Calculated properties

Q: What does DFT-r2SCAN give for Au5In3 [Cmmm]?
A: The colour CIELAB (L*) is 91, the colour CIELAB (a*) is 0.00, the colour CIELAB (b*) is 2 and the colour CIELAB (C*) is 2.

Q: What does r2SCAN+U give for O12 P3 Ti1 W1 Zn1 [#161]?
A: The energy above hull is 57 meV/atom and the density is 4.28 g/cm³.

Task: estimate the r2SCAN+U result for Ni1 O6 Sr3 Tl1 [#15].
Answer: volume 13.9 Å³ per atom

Q: What does DFT-r2SCAN give for Au1 Si1 U1 [#187]?
A: The formation energy is -0.49 eV per atom.

Q: What does DFT-r2SCAN give for Cs3NaMg2Pb2 [Pm]?
A: The volume is 46.1 Å³ per atom.

Task: estimate the DFT-r2SCAN result for SrMg2Au2Ga2 [R-3m].
Answer: absorption of a small sphere in water (400 to 700 nm) 25 μm²/μm³ and absorption of a small sphere in water (700 to 1350 nm) 7.1 μm²/μm³

Q: What does r2SCAN+U give for Br7 Ce2 Na2 [#44]?
A: The electron density of states mass is 17 m_e, the effective density of conduction states at 300 K is 1.7e+21 per cm³, the distance to the next conduction band of its spin is 0.09 eV, the distance to the conduction bottom of the other spin is 0.37 eV, the hole mass is 44 m_e and the hole density of states mass is 15 m_e.

Q: What does DFT-r2SCAN give for Ni6 Sn1 Zr1 [#123]?
A: The states at Fermi level with spin-orbit coupling is 0.24 per eV per atom.

Task: estimate the DFT-r2SCAN result for Al2 Au2 Sr1 [#129].
Answer: absorption of a small sphere in water (400 to 700 nm) 25 μm²/μm³ and absorption of a small sphere in water (700 to 1350 nm) 4.2 μm²/μm³

Q: What does r2SCAN+rVV10 give for ordered Cs₁.₅Na₀.₅UTe₃ [#12]?
A: The volume is 40.1 Å³ per atom.

Task: estimate the r2SCAN+U+rVV10 shifted to the HSE06 gap result for Cl2 F2 In2 Mn1 [#12].
Answer: refractive index at long wavelengths 2.14, electronic permittivity 4.57, refractive index at 589 nm 2.30, birefringence at long wavelengths 0.243, birefringence at 589 nm 0.384 and Abbe number 8.3

Task: estimate the DFT-r2SCAN result for Ag5Al2F12 [C2/m].
Answer: field gradient Vzz (Al) -3.07 ×10²¹ V/m², field gradient's asymmetry (Al) 0.62, quadrupole coupling size (Al) 10.9 MHz and highest NQR line (Al) 3.06 MHz

Q: What does DFT-r2SCAN give for PuSi₂ (plutonium disilicide) [#191]?
A: The states at the Fermi level is 0.42 per eV per atom.

Q: What does r2SCAN+rVV10 give for As1 S3 Sc1 [#62]?
A: The mean Bader basin volume (Sc) is 10.0 Å³, the mean Bader basin volume (As) is 19.4 Å³ and the mean Bader basin volume (S) is 27.2 Å³.

Task: estimate the DFT-r2SCAN result for Au1 Pd5 Sn3 [#193].
Answer: permittivity at 633 nm (ε1) -5.2 and permittivity at 633 nm (ε2) 14

Task: estimate the DFT-r2SCAN result for Cr1 Pt1 Rh4 [#47].
Answer: electrons per atom (filled shells, Cr 3d) 4.9, band centre from the Fermi level (filled shells, Cr 3d) -2.21 eV, electrons per atom (filled shells, Rh 4d) 8.2, band centre from the Fermi level (filled shells, Rh 4d) -2.99 eV, electrons per atom (filled shells, Pt 5d) 8.8 and band centre from the Fermi level (filled shells, Pt 5d) -3.93 eV

Task: estimate the DFT-r2SCAN result for Co1 Ni1 Sc2 [#38].
Answer: nearest neighbours (Co–Ni) 2.38 Å, nearest neighbours (Sc–Ni) 2.69 Å and nearest neighbours (Sc–Co) 2.70 Å

Task: estimate the DFT-r2SCAN result for B6 H3 Ho1 O12 [#161].
Answer: formation energy -2.49 eV per atom

Task: estimate the DFT-r2SCAN result for Sn [P6/mmm].
Answer: mean Bader basin volume (Sn) 27.5 Å³

Q: What does DFT-r2SCAN give for C1 Ge3 Nb5 [#193]?
A: The absorption of a small sphere in water (400 to 700 nm) is 13 μm²/μm³ and the absorption of a small sphere in water (700 to 1350 nm) is 4.6 μm²/μm³.

Task: estimate the r2SCAN+U result for Ag1 Au1 Ni2 O4 [#187].
Answer: formation energy -0.76 eV per atom

Q: What does r2SCAN+U give for Cu1 Fe1 La1 O6 [#1]?
A: The electron mass (at 16° from [1−1−1]) is 10 m_e.

Q: What does r2SCAN shifted to the HSE06 gap give for F11 Na1 Zn1 Zr2 [#12]?
A: The onset of direct absorption at 1 per μm is 8.51 eV, the theoretical onset above band gap is 0.29 eV, the onset of direct absorption at 10 per μm is 9.36 eV, the direct absorption at 589 nm is 0.00 per μm and the efficiency of an ideal solar cell 0.5 μm thick by direct absorption is 0.0 %.

Q: What does r2SCAN+rVV10 give for Ag2 Se8 Sn3 [#12]?
A: The resistivity times mean free path along worst axis is 533 ×10⁻¹⁶ Ω m².